Simulation summary

[r2SCAN] NaAg₂Be₂F₇ (#155): principal EFG component Vzz at the Be site = 0.49 ×10²¹ V/m², Be-site field-gradient asymmetry parameter = 0.00, size of the Be NMR quadrupolar coupling CQ = 0.624 MHz, position of the highest-frequency peak in the beryllium NQR spectrum = 0.312 MHz
[r2SCAN] Pt₄Cd₃Al (#123): principal EFG component Vzz at the Al site = -0.47 ×10²¹ V/m², Al-site field-gradient asymmetry parameter = 0.00, size of the Al NMR quadrupolar coupling CQ = 1.66 MHz, position of the highest-frequency peak in the aluminum NQR spectrum = 0.498 MHz
[r²SCAN+rVV10] CsSrAcBr₆ (#163): principal EFG component Vzz at the Cs site = 2.12 ×10²¹ V/m², Cs-site field-gradient asymmetry parameter = 0.00, size of the Cs NMR quadrupolar coupling CQ = 0.176 MHz, position of the highest-frequency peak in the cesium NQR spectrum = 0.038 MHz, principal EFG component Vzz at the Sr site = 0.169 ×10²¹ V/m², Sr-site field-gradient asymmetry parameter = 0.00
[r2SCAN] KPr₂TaO₆ (#12): principal EFG component Vzz at the K site = 2.23 ×10²¹ V/m², K-site field-gradient asymmetry parameter = 0.59, size of the K NMR quadrupolar coupling CQ = 3.26 MHz, position of the highest-frequency peak in the potassium NQR spectrum = 1.72 MHz, principal EFG component Vzz at the Ta site = 22.5 ×10²¹ V/m², Ta-site field-gradient asymmetry parameter = 0.08